Computed values

* clean Cu2O(111), C atom (bonded to 2 C and N) of intact adsorbed aniline, adsorbate coverage of 0.81 per nm²: r²SCAN ΔSCF on r²SCAN+rVV10 geometries (remark: not checked against measurements; another termination may be more stable; the surface is metastable, as it has a lower form; includes a rearrangement of the slab) initial-state part of the C 1s shift (relative to C bonded to N and 2 C in gaseous aniline) 1.57 eV
* clean TiN(100), C atom (in C11H10Co2O5; bonded to 2 C and 2 Co) of the adsorbed product of the step CCTBA → CO* + C11H10Co2O5* (CCTBA dissociates at its Co-C bond), adsorbate coverage of 0.86 per nm²: r²SCAN ΔSCF on r²SCAN+rVV10 geometries (remark: not checked against measurements; the product may have lower forms) initial-state part of the C 1s shift (relative to C bonded to 2 C and 2 Co in gaseous CCTBA, after adding the adsorbate-free surface's work function) -1.64 eV